Simulation summary

Within HSE06, a technetium-for-aluminum substitution in aluminum nitride (AlN) (charge +2, spin 1, about C3v symmetry, nucleus: N with 1 Tc at 1.89 Å and 3 Al at 1.95 to 1.97 Å, 1.89 Å from the atom with the most spin, mean of 3 alike) is found to have a principal ¹⁴N hyperfine value (smallest in size) of -0.83 MHz, a principal ¹⁴N hyperfine value (middle in size) of 2.16 MHz, a principal ¹⁴N hyperfine value (largest in size) of -4.55 MHz and a core-polarization part of the isotropic ¹⁴N hyperfine coupling of -1.76 MHz.
The complex formed by a nitrogen vacancy defect and a carbon-for-boron substitution in boron nitride (BN) (F-43m) (charge +1, spin 1/2, about C3v symmetry, nucleus: N with 4 B at 1.52 to 1.57 Å, 4.09 Å from the atom with the most spin, mean of 3 alike) was studied in HSE06, where its principal ¹⁴N hyperfine value (smallest in size) equals 2.60 MHz, its principal ¹⁴N hyperfine value (middle in size) equals 2.64 MHz, its principal ¹⁴N hyperfine value (largest in size) equals 5.41 MHz and its core-polarization part of the isotropic ¹⁴N hyperfine coupling equals -0.68 MHz.
Within HSE06, the complex formed by a calcium-for-gallium substitution and an aluminum-for-gallium substitution in gallium nitride (GaN) (charge +1, spin 1, about C1 symmetry, nucleus: N with 3 Ga at 1.96 to 1.98 Å and 1 Ca at 2.26 Å, 3.84 Å from the atom with the most spin) is found to have a principal ¹⁴N hyperfine value (smallest in size) of -4.16 MHz, a principal ¹⁴N hyperfine value (middle in size) of -4.19 MHz, a principal ¹⁴N hyperfine value (largest in size) of 48.6 MHz and a core-polarization part of the isotropic ¹⁴N hyperfine coupling of -17.9 MHz.